DFT results

Compound & Functional & Energy from the start [eV] \\
\hline
Si: the Si(001) surface with 2 Cl and 2 Ge added, structure 75acbb & PBEsol & -0.80 \\
Ge: germanium with 1 O, 2 P and 1 H added, and 2 Ge removed, in charge state +1, structure f73151 & PBEsol & 0.94 \\
HfO2: polar orthorhombic HfO2 with 1 F, 1 Si and 1 H added, and 1 Hf removed, in charge state +2, structure e9a0df & PBEsol & -0.89 \\
WS2: monolayer WS2 with 3 W removed, structure f79e6e & PBEsol & 1.55 \\
GaN: GaN with 1 C and 3 F added, in charge state −1, structure 326b6b & PBEsol & 0.74 \\
SiC: 4H-SiC with 4 C added and 1 Si removed, in charge state −2, structure 6bf334 & PBEsol & -8.33 \\
Al2O3: the α-Al2O3(0001) surface with 2 F, 2 O and 2 H added, structure e4a5ef & PBEsol & -0.51 \\